First-principles data

monoclinic Pt2Ni6GeSi3 (Pm), V_Ni⁰ defect (site 1 of 6), vs. pure elements, 24 atoms/cell by DFT-PBEsol → ΔE_f 0.96 eV
ZrC, (001) film, about 9 Å thick, with V for the outermost Zr by revPBE → vacuum work function 4.34 eV
MnZrO3 (R-3), neutral H interstitial, 40-atom cell by DFT-PBEsol → displacement d_max of the most displaced host atom 0.663 Å
tetragonal Na2CaOF2 (P4/mmm), +1% biaxial strain in the (001) plane, indexed on the ordered cell by MS2 → calculated widest DOS gap near the Fermi level E_F 2.345 eV, calculated ε(lowest unoccupied) − ε(highest occupied) 2.345 eV
rhombohedral gallium sulfide Ga2S3 (R-3c) by DFT-PBE → length of lattice vector a 6.210 Å, length of lattice vector c 16.82 Å, mass density 4.180 g/cc, mean nearest-neighbour distance 2.415 Å, min. internuclear distance 2.415 Å [measured: Ga2S3 (hexagonal): density = 3.7 g/cm³]
monoclinic tungsten molybdenum sulfide W2MoS6 (Cm), 2D form, 1-layer-thick film by PBE+D3(BJ) → VBM depth below vacuum 5.73 eV
(110)-oriented B1 LiCl surface, d_slab = 16.1 Å by WC (remark: doubtful: it includes the strain energy of another functional's geometry) → specific surface energy 0.36 J/m2
monoclinic SnSiO4 (P2), Li_i⁰ defect, 36-atom host supercell by DFT-PBE → calculated widest DOS gap near the Fermi level E_F 2.038 eV, calculated ε(lowest unoccupied) − ε(highest occupied) 0.000 eV
(0001)-oriented hcp Co surface (P63/mmc), d_slab = 17.8 Å by WC (remark: doubtful: it includes the strain energy of another functional's geometry) → specific surface energy 2.49 J/m2 [measured: Co (β (HCP), P63/mmc): mean surface energy = 2.1 J/m²]
(11-20)-oriented rhombohedral scandium aluminum oxide ScAlO3 surface (R3c), d_slab = 7.7 Å by r2SCAN0 → calculated direct gap E_g,dir 6.473 eV
Ca2N (R-3m), (11-20) surface, 8.9 Å film by PET-OMat-S (machine-learned potential) → specific surface energy 0.70 J/m2
trigonal yttrium scandium indium nitride YScInN3 (P3m1), H_i⁰ defect, vs. pure elements, 24 atoms/cell by DFT-PBE → ΔE_f 1.19 eV
Cs2P3 (Fmmm), K substituting for Cs (10-fold site), 1 in 12 by DFT-PBEsol → length of lattice vector a 9.240 Å, unit-cell parameter b 9.841 Å, length of lattice vector c 15.08 Å, average nearest-neighbor distance at the 10-coordinate dopant site 3.473 Å, volumetric strain based on volume per atom -1.210 %
Zn4S3Se (P3m1), (11-20) surface, 9.6 Å film by DFT-HSE06 → EA 3.10 eV
rhombohedral GeSi4 (R-3m), B_Si defect (site 3 of 4), site fraction 1/32 by DFT-PBEsol → length of lattice vector a 3.837 Å, length of lattice vector c 47.18 Å, average nearest-neighbor distance at the 4-coordinate dopant site 2.089 Å, volumetric strain based on volume per atom -2.277 %
Ti3MoCo2 (Fmm2), (110) surface, 6.4 Å film by PET-OMat-S (machine-learned potential) → specific surface energy 2.26 J/m2
SrCa3Mg8 (P3m1) by PET-MAD-S 1.6 (machine-learned potential) → V/N 29.5 A^3/atom
rhombohedral gold antimonide Au5Sb (R32), V_Au⁰ defect (next to 9 Au and 3 Sb), 24-atom simulation cell, Sb-rich chemical potentials by DFT-PBE (remark: doubtful: it includes the strain energy of another functional's geometry) → ΔE_f 0.29 eV
trigonal SnSiGe2 (P3m1), Sb_Ge defect (next to 1 Ge and 3 Sn), site fraction 1/18 by DFT-PBE → D(E) averaged from about 0.4 eV below to about 0.4 eV above E_F 0.171 states/eV per atom
(11-20)-oriented rhombohedral aluminum oxide Al2O3 surface (R3m), d_slab = 6.0 Å by AM05 (remark: doubtful: it includes the strain energy of another functional's geometry) → specific surface energy 1.44 J/m2 [measured: Al2O3 (phase not stated): mean surface energy = 0.905 J/m² (face)]
tetragonal magnesium cadmium telluride MgCd4Te5 (I-4m2) by MACE-MPA-0 (machine-learned potential) → shear modulus (VRH average) 11.88 GPa, isotropic Young's modulus in the Voigt–Reuss–Hill (VRH) scheme 31.80 GPa, elastic stiffness constant C11 52.85 GPa, elastic stiffness constant C12 17.53 GPa, elastic stiffness constant C13 28.38 GPa, elastic stiffness constant C33 41.92 GPa
monoclinic PdSeO3 (P21/m), 2D form, 1-layer-thick film by rev-vdW-DF2 → ΔH_f -0.65 eV atom⁻¹
Ni2B (I4/mcm), neutral Ni vacancy, 24-atom cell, B-rich by DFT-PBEsol → ΔE_f 1.25 eV
tetragonal palladium sulfide Pd4S (P-421c), Pd_S⁰ defect, 40-atom simulation cell, Pd-rich chemical potentials by vdW-DF2 (remark: doubtful: it includes the strain energy of another functional's geometry) → ΔE_f 3.45 eV